La2BiSb in R-3m by r2SCAN+rVV10 → volume-normalised absorption cross-section of a small spherical particle in water over 400–700 nm 11 μm²/μm³, volume-normalised absorption cross-section of a small spherical particle in water over 700–1350 nm 4.8 μm²/μm³
Ca$_2$IrCu$_3$Sn$_4$ in P$\bar{4}$m2 by r2SCAN → real part of the dielectric constant at a wavelength of 633 nm -8.4, Im(ε) at 633 nm 10
La3Ir3Ga2 in Cmcm by r2SCAN → total DOS at the Fermi energy calculated with SOC 0.51 per eV per atom
HgCd$_3$S$_4$ in Pmn2$_1$ by r2SCAN+rVV10 → mean Bader charge on mercury atoms 0.60 e, mean Bader charge on cadmium atoms 0.94 e, mean Bader charge on sulfur atoms -0.85 e
ZrF$_4$·3H$_2$O in P$\bar{1}$ by r2SCAN+rVV10 → incompressibility 40 GPa
Ca$_2$Sc$_4$As$_3$O$_2$ in I4/mmm by r2SCAN (remark: metallic, and in good metals electrons carry most of the heat) → ratio of bulk to shear moduli (K/G) 1.71, longitudinal sound velocity v$_L$ 6.24 km s⁻¹, S-wave velocity V$_S$ 3.58 km s⁻¹, average sound velocity 3.98 km s⁻¹, T$_{Debye}$ 445 K, lower limit of lattice thermal conductivity 1.1 W/m-K
Rb$_2$MgPaSe$_4$ in P2/m by r2SCAN+rVV10 → effective electron mass at 10° to the [101] direction 21 m₀
Ca$_4$Au$_2$Ge in R$\bar{3}$m by r2SCAN → unscreened free-electron (Drude) plasma energy 3.17 eV, minimum Drude plasma frequency over polarization directions 3.12 eV, lowest-energy plasmon 11.26 eV, plasmonic quality factor −ε$_1$/ε$_2$ at 633 nm 0.38, solar absorptivity of the opaque material 40 %, T$_{lum}$ (film thickness 10 nm) 31 %